Computed values

amorphous In-Zn oxide (In:Zn = 5:1), O atom (bonded to 4 In; 3.68 Å from the defect) at an O vacancy holding one H (charge -1; as H on metal; the missing O was bonded to 3 In; nearest metals In at 1.8 Å, In at 2.1 Å, In at 2.4 Å, In at 3.4 Å and In at 3.6 Å)
functional: LAK on r2SCAN geometries
remark: such values missed their lab check; a learned potential made the glass; it may ionize in a larger cell; metals trap two of the electrons, and in HSE06 such forms are almost never as stable as charge +1
C_Q (e²qQ/h) of ¹⁷O: 1.29 MHz

amorphous oxide with a metal composition of In:Ga:Zn = 2:3:1, O atom (bonded to 3 In and 1 Zn; 3.41 Å from the defect) at an O vacancy with one H 2.0 Å away (charge -1; as H on metal; the missing O was bonded to 1 In and 2 Ga; the metals nearest to the vacant site are In at 1.5 Å, Ga at 2.0 Å, Ga at 2.6 Å, Zn at 3.3 Å and Ga at 3.4 Å)
functional: HSE06 on r2SCAN geometries
remark: such values missed their lab check; a learned potential made the glass; it may ionize in a larger cell; metals trap two of the electrons, and in HSE06 such forms are almost never as stable as charge +1
C_Q (e²qQ/h) of ¹⁷O: 2.48 MHz

amorphous oxide with a metal composition of In:Ga:Zn = 3:1:1, O atom (bonded to 1 In and 2 Ga; 2.56 Å from the defect) at interstitial H (charge -1; as a hydroxyl; nearest metals Ga at 2.4 Å, Zn at 2.5 Å, In at 2.6 Å, In at 2.8 Å and In at 2.9 Å)
functional: r2SCAN meta-GGA
remark: such values missed their lab check; a learned potential made the glass; it may ionize in a larger cell; metals trap two of the electrons, and in HSE06 such forms are almost never as stable as charge +1; includes a lasting rearrangement of the glass
C_Q (e²qQ/h) of ¹⁷O: 6.08 MHz
ηQ: 0.38

amorphous oxide with a metal composition of In:Ga:Zn = 3:1:2, O atom (bonded to 3 In and 1 Ga; 3.23 Å from the defect) at an O vacancy (charge 0; the missing O was bonded to 1 In and 2 Zn; nearest metals Zn at 1.7 Å, Zn at 1.8 Å, In at 1.8 Å, In at 3.2 Å and Ga at 3.5 Å)
functional: r2SCAN meta-GGA
remark: such values missed their lab check; a learned potential made the glass
C_Q (e²qQ/h) of ¹⁷O: 2.97 MHz
ηQ: 0.61

amorphous In-Ga oxide (In:Ga = 2:1), O atom (bonded to 3 In; 3.89 Å from the defect) at interstitial H (charge -1; as a hydroxyl; nearest metals In at 2.8 Å, In at 2.8 Å, In at 3.0 Å, In at 3.0 Å and In at 3.2 Å)
functional: r2SCAN meta-GGA
remark: such values missed their lab check; a learned potential made the glass; metals trap two of the electrons, and in HSE06 such forms are almost never as stable as charge +1; includes a lasting rearrangement of the glass
C_Q (e²qQ/h) of ¹⁷O: 5.24 MHz
ηQ: 0.60

amorphous oxide with a metal composition of In:Ga:Zn = 2:1:3, O atom (bonded to 3 In and 1 Ga at 1.88 to 2.29 Å), no defects, quench #5
functional: r2SCAN with semicore states
remark: such values missed their lab check; a learned potential made the glass; the sign means little, as η is near 1
C_Q (e²qQ/h) of ¹⁷O: -3.37 MHz

a-InZnO (In:Zn = 1:2), O atom (bonded to 3 In and 1 Zn; to 2 In and 1 Zn without the defect; 3.34 Å from the defect) at an O vacancy holding two H (charge 0; as two H on metals; the missing O was bonded to 1 In and 3 Zn; nearest metals Zn at 1.8 Å, In at 1.8 Å, Zn at 2.2 Å, Zn at 2.7 Å and In at 3.2 Å)
functional: HSE06 on r2SCAN geometries
remark: such values missed their lab check; a learned potential made the glass
C_Q (e²qQ/h) of ¹⁷O: 1.83 MHz

a-InZnO (In:Zn = 1:3), O atom (bonded to 2 In and 2 Zn; 3.24 Å from the defect) at an O vacancy holding one H (charge +1; as H on metal; the missing O was bonded to 3 In and 1 Zn; nearest metals In at 2.0 Å, In at 2.3 Å, Zn at 2.6 Å, In at 2.7 Å and In at 3.6 Å)
functional: HSE06 on r2SCAN geometries
remark: such values missed their lab check; a learned potential made the glass
C_Q (e²qQ/h) of ¹⁷O: -2.21 MHz

amorphous Ga-Zn oxide (Ga:Zn = 2:1), O atom (bonded to 2 Ga and 1 Zn; 3.23 Å from the defect) at an O vacancy with one H 2.2 Å away (charge -1; as H on metal; the missing O was bonded to 2 Ga and 1 Zn; the metals nearest to the vacant site are Ga at 1.2 Å, Zn at 1.9 Å, Ga at 2.4 Å, Ga at 2.7 Å and Zn at 3.1 Å)
functional: LAK on r2SCAN geometries
remark: such values missed their lab check; a learned potential made the glass; metals trap two of the electrons
C_Q (e²qQ/h) of ¹⁷O: 4.67 MHz

amorphous oxide with a metal composition of In:Ga:Zn = 4:1:1, O atom (bonded to 2 In and 1 Ga at 1.94 to 2.13 Å), no defects, quench #5
functional: r2SCAN with semicore states
remark: such values missed their lab check; a learned potential made the glass
C_Q (e²qQ/h) of ¹⁷O: 5.85 MHz

amorphous oxide with a metal composition of In:Ga:Zn = 1:1:4, O atom (bonded to 1 In and 3 Zn; 3.94 Å from the defect) at an O vacancy with one H 2.1 Å away (charge -1; as H on metal; the missing O was bonded to 1 Ga and 2 Zn; the metals nearest to the vacant site are Ga at 1.5 Å, Zn at 1.6 Å, Zn at 1.9 Å, Ga at 3.3 Å and Zn at 3.4 Å)
functional: LAK on r2SCAN geometries
remark: such values missed their lab check; a learned potential made the glass; it may ionize in a larger cell; metals trap two of the electrons, and in HSE06 such forms are almost never as stable as charge +1; the sign means little, as η is near 1
C_Q (e²qQ/h) of ¹⁷O: 2.16 MHz

a-InGaO (In:Ga = 1:2), O atom (bonded to 1 In and 2 Ga; 2.66 Å from the defect) at an O vacancy holding one H (charge +1; as H on metal; the missing O was bonded to 1 In and 2 Ga; nearest metals Ga at 1.8 Å, Ga at 1.9 Å, In at 2.1 Å, Ga at 3.0 Å and Ga at 3.3 Å)
functional: r2SCAN meta-GGA
remark: such values missed their lab check; a learned potential made the glass
C_Q (e²qQ/h) of ¹⁷O: 5.64 MHz
ηQ: 0.22